1. Sn2Sc (Cmcm, no. 63): PBEsol volume 23 Å³ per atom
2. AlMo2 (I4/mmm, no. 139): HSE06 calculated band gap 0.0 eV
3. Hg5SeTe4 (Imm2, no. 44): r2SCAN0 calculated band gap 0.4 eV
4. tetragonal scheelite BiVO4 (I41/a), -1.5% biaxial strain in the (110) plane: PET-OMAD-S+D3(BJ) (machine-learned potential) energy relative to the unstrained cell 3.505 meV/atom, mean in-plane stress, positive in tension -3.051 GPa
5. Sb2SSeTe (P21/m, no. 11): LDA lowest optical phonon at the zone centre (negative if imaginary) 51.99 cm⁻¹
6. PdCu (P3m1, no. 156), in the RhPd lattice: PBEsol resistivity times mean free path, ρλ (in the basal plane) 6.623 10⁻¹⁶ Ω m², resistivity times mean free path, ρλ (along c) 14.41 10⁻¹⁶ Ω m²
7. La2SSeH2 (P-3m1, no. 164): MACE-MPA-0+D3(BJ) (machine-learned potential) volume 18 Å³ per atom
8. SnCuP2 (I-42d, no. 122): PET-MAD-S 1.6 (machine-learned potential) volume 21 Å³ per atom